DFT results

Crystal  Case  Functional  Remark  Minimum Ta–Al separation [Å]  Minimum Ta–Cu separation [Å]  q_Bader(Ta solute) [e]  Change in grain boundary normal expansion with respect to the clean boundary [Å]
Ta substituting for Al at the (211) twin boundary in θ-CuAl2  1.36 solute atoms per nm²  r2SCAN  may include another fault beside the boundary  2.68  2.70  0.35  0.03